{"compound": "epsilon-Fe2N-type tungsten hemicarbide", "system": "uniaxial [0001] strain of +1.6%", "method": "HSE06", "electronic density of states near the Fermi level (within about 0.2 eV) [states/eV per atom]": 0.440}
{"compound": "D022 NbPd3", "space_group": "I4/mmm", "method": "LDA", "electronic density of states near the Fermi level (within about 0.2 eV) [states/eV per atom]": 0.456, "mean Fermi velocity ⟨v_F⟩ [10⁵ m/s]": 4.669}
{"compound": "NiAs-type niobium(II) sulfide", "method": "r2SCAN", "electronic density of states near the Fermi level (within about 0.2 eV) [states/eV per atom]": 0.658, "mean Fermi velocity ⟨v_F⟩ [10⁵ m/s]": 5.353}
{"compound": "Co2SrBaO6", "space_group": "P4/mmm, tetragonal", "system": "P4/mmm symmetry prior to optimization", "method": "r2SCAN", "electronic density of states near the Fermi level (within about 0.2 eV) [states/eV per atom]": 0.606, "spin polarisation in the vicinity of the Fermi level [%]": -63.64, "largest atomic spin magnetic moment [Bohr magnetons]": 2.312}
{"compound": "vanadium(IV) sulfide", "space_group": "P-6m2, hexagonal", "system": "keeping the MoS2 lattice", "method": "LDA", "electronic density of states near the Fermi level (within about 0.2 eV) [states/eV per atom]": 0.922, "spin polarisation in the vicinity of the Fermi level [%]": -7.34, "largest atomic spin magnetic moment [Bohr magnetons]": 0.227}
{"compound": "VMoHfS6", "space_group": "P312, trigonal", "method": "rev-vdW-DF2", "electronic density of states near the Fermi level (within about 0.2 eV) [states/eV per atom]": 0.629, "spin polarisation in the vicinity of the Fermi level [%]": -1.43, "largest atomic spin magnetic moment [Bohr magnetons]": 0.419}
{"compound": "Pd2Pt2Co", "space_group": "I4/mmm, tetragonal", "method": "v2-sregTM", "electronic density of states near the Fermi level (within about 0.2 eV) [states/eV per atom]": 1.192, "spin polarisation in the vicinity of the Fermi level [%]": -24.64, "largest atomic spin magnetic moment [Bohr magnetons]": 2.053}
{"compound": "ordered Al0.5Ga0.5", "space_group": "R-3m, rhombohedral", "method": "r2SCAN", "electronic density of states near the Fermi level (within about 0.2 eV) [states/eV per atom]": 0.367, "mean Fermi velocity ⟨v_F⟩ [10⁵ m/s]": 15.15}
{"compound": "Co4RuW", "space_group": "F-43m, cubic", "method": "LDA", "electronic density of states near the Fermi level (within about 0.2 eV) [states/eV per atom]": 1.689, "spin polarisation in the vicinity of the Fermi level [%]": -36.68, "largest atomic spin magnetic moment [Bohr magnetons]": 0.437}
{"compound": "LiPd2Mn", "space_group": "Fm-3m, cubic", "system": "keeping the MnPd2Ga lattice", "method": "r2SCAN", "electronic density of states near the Fermi level (within about 0.2 eV) [states/eV per atom]": 0.224, "mean Fermi velocity ⟨v_F⟩ [10⁵ m/s]": 9.202, "spin polarisation in the vicinity of the Fermi level [%]": -5.09, "largest atomic spin magnetic moment [Bohr magnetons]": 4.083}
{"compound": "TaRh3", "space_group": "P63/mmc", "method": "HSE06", "electronic density of states near the Fermi level (within about 0.2 eV) [states/eV per atom]": 0.503}
{"compound": "Ti2NbSiGe5", "space_group": "C2", "system": "at 8 GPa", "method": "r²SCAN+rVV10", "electronic density of states near the Fermi level (within about 0.2 eV) [states/eV per atom]": 0.292}
{"compound": "RuCoP2", "space_group": "P21/m, monoclinic", "system": "uniaxial [010] strain of +1%", "method": "r2SCAN", "electronic density of states near the Fermi level (within about 0.2 eV) [states/eV per atom]": 0.277, "strain energy E_s [meV per atom]": 0.854, "uniaxial stress (tension positive) [GPa]": 2.395}
{"compound": "CuNiY", "space_group": "Pmma, orthorhombic", "method": "TM", "electronic density of states near the Fermi level (within about 0.2 eV) [states/eV per atom]": 0.653}
{"compound": "NiAuSn8", "space_group": "C222", "system": "-3% biaxial strain in the (001) plane, other dimensions held", "method": "r2SCAN", "electronic density of states near the Fermi level (within about 0.2 eV) [states/eV per atom]": 0.348, "half-trace of the in-plane stress tensor (compression negative) [GPa]": -5.709}
{"compound": "NiCoZr2Si2", "space_group": "C2/m, monoclinic", "system": "uniaxial [100] strain of +1.5%", "method": "HSE12s", "electronic density of states near the Fermi level (within about 0.2 eV) [states/eV per atom]": 0.372, "strain energy E_s [meV per atom]": 2.928, "uniaxial stress (tension positive) [GPa]": 4.256}
{"compound": "Mg3Sc2Ge", "space_group": "Pm, monoclinic", "method": "PBEsol", "remark": "doubtful: it relaxed to a cell whose proportions differ from the given one's by over 8%", "electronic density of states near the Fermi level (within about 0.2 eV) [states/eV per atom]": 0.899}
{"compound": "AlGa6La", "space_group": "P4/mmm, tetragonal", "method": "r2SCAN", "remark": "doubtful", "electronic density of states near the Fermi level (within about 0.2 eV) [states/eV per atom]": 0.357}
{"compound": "Pd3IrGe2Si2", "space_group": "P4mm, tetragonal", "method": "r2SCAN", "electronic density of states near the Fermi level (within about 0.2 eV) [states/eV per atom]": 0.190}
{"compound": "Ag2V3", "space_group": "I4/mmm, tetragonal", "system": "keeping the Ti3Ag2 lattice", "method": "WC", "electronic density of states near the Fermi level (within about 0.2 eV) [states/eV per atom]": 0.979}
{"compound": "MnSi", "space_group": "Pm-3m", "method": "r2SCAN", "electronic density of states near the Fermi level (within about 0.2 eV) [states/eV per atom]": 0.905, "mean Fermi velocity ⟨v_F⟩ [10⁵ m/s]": 4.209, "C12 [GPa]": 189.7}
{"compound": "NiPdPt2Co2", "space_group": "P4mm, tetragonal", "system": "biaxially strained by -1.5% in the (001) plane", "method": "PBEsol", "electronic density of states near the Fermi level (within about 0.2 eV) [states/eV per atom]": 1.047, "spin polarisation in the vicinity of the Fermi level [%]": -57.52, "largest atomic spin magnetic moment [Bohr magnetons]": 1.871, "strain energy E_s [meV per atom]": 6.525, "half-trace of the in-plane stress tensor (compression negative) [GPa]": -5.673}
{"compound": "NbSiSe", "space_group": "P4/nmm, tetragonal", "system": "biaxially strained by +0.8% in the (001) plane", "method": "SOGGA", "electronic density of states near the Fermi level (within about 0.2 eV) [states/eV per atom]": 0.453}
{"compound": "Cu3Pt2Co", "space_group": "Pmmm, orthorhombic", "method": "PBEsol+SOC", "electronic density of states near the Fermi level (within about 0.2 eV) [states/eV per atom]": 0.735, "largest atomic spin magnetic moment [Bohr magnetons]": 1.817, "maximum on-site orbital magnetic moment (absolute value) [Bohr magnetons]": 0.069}
{"compound": "MnWCo3", "space_group": "Cc", "method": "GAM", "electronic density of states near the Fermi level (within about 0.2 eV) [states/eV per atom]": 0.980, "spin polarisation in the vicinity of the Fermi level [%]": -32.52, "largest atomic spin magnetic moment [Bohr magnetons]": 3.024}
{"compound": "WHf4N4", "space_group": "I4/m, tetragonal", "method": "r2SCAN", "electronic density of states near the Fermi level (within about 0.2 eV) [states/eV per atom]": 0.154}
{"compound": "Ta2Se3", "space_group": "P21/m, monoclinic", "system": "biaxially strained by -1.5% in the (100) plane", "method": "r2SCAN", "electronic density of states near the Fermi level (within about 0.2 eV) [states/eV per atom]": 0.366, "strain energy E_s [meV per atom]": 4.708, "half-trace of the in-plane stress tensor (compression negative) [GPa]": -2.714}
{"compound": "Pb2Ba", "space_group": "P6/mmm, hexagonal", "method": "SCAN", "electronic density of states near the Fermi level (within about 0.2 eV) [states/eV per atom]": 0.558, "mean Fermi velocity ⟨v_F⟩ [10⁵ m/s]": 6.221}
{"compound": "In3Fe2", "space_group": "P-3m1, trigonal", "system": "biaxially strained by +1% in the (0001) plane", "method": "r2SCAN", "electronic density of states near the Fermi level (within about 0.2 eV) [states/eV per atom]": 0.339, "spin polarisation in the vicinity of the Fermi level [%]": -34.30, "largest atomic spin magnetic moment [Bohr magnetons]": 2.748, "strain energy E_s [meV per atom]": 2.195, "half-trace of the in-plane stress tensor (compression negative) [GPa]": 1.781}
{"compound": "AlInAsSb", "space_group": "P4/mmm, tetragonal", "system": "keeping the InGaAsSb lattice", "method": "LDA", "electronic density of states near the Fermi level (within about 0.2 eV) [states/eV per atom]": 0.545, "mean Fermi velocity ⟨v_F⟩ [10⁵ m/s]": 7.383}
{"compound": "CrNi3Se2S2", "space_group": "Cmm2", "method": "PBEsol", "electronic density of states near the Fermi level (within about 0.2 eV) [states/eV per atom]": 1.018}
{"compound": "Sc3O", "space_group": "P63/mcm, hexagonal", "method": "TM", "electronic density of states near the Fermi level (within about 0.2 eV) [states/eV per atom]": 0.974}